| crystal | system | functional | remark | lower limit of log10 of the uptake rate on Cu(111) over that on Si3N4 (250 °C) | lower limit of log10 of the uptake rate on Cu(111) over that on Si3N4 (400 °C) | lower limit of log10 of the uptake rate on Cu(111) over that on Si3N4 (550 °C) | upper limit of log10 of the uptake rate on Cu(111) over that on Si3N4 (250 °C) | upper limit of log10 of the uptake rate on Cu(111) over that on Si3N4 (400 °C) | upper limit of log10 of the uptake rate on Cu(111) over that on Si3N4 (550 °C) |
|---|---|---|---|---|---|---|---|---|---|
| clean Cu(111) vs. a-Si3N4, σ(NH2) = 4.3 nm⁻², σ(NH) = 4.3 nm⁻² | initial uptake of MoF6 with no inhibitor, p_precursor = 10 Pa | transition-state theory on r²SCAN+rVV10 (no better than guessing on published processes) | this method missed its lab check on sticking probabilities; first steps on ideal surfaces, not a film's selectivity; one patch of a glass that a learned potential made; the limits are for a further step that takes 1 s or no time; the slab has a lower form; this approach missed its lab check on selectivity | -7.4 | -8.2 | -8.5 | 0.2 | 1.0 | 1.7 |